Task: estimate the band alignment (HSE06, as a correction to r2SCAN+rVV10) result for the (1 0 -1) surface plane of monoclinic As2HgO8Ti in C2/m, no. 12.
Answer: minimum band offset relative to silicon (HSE06) -1.13 eV, ΔEc vs Si (HSE06) -1.13 eV and hole barrier height from Si (HSE06) 4.05 eV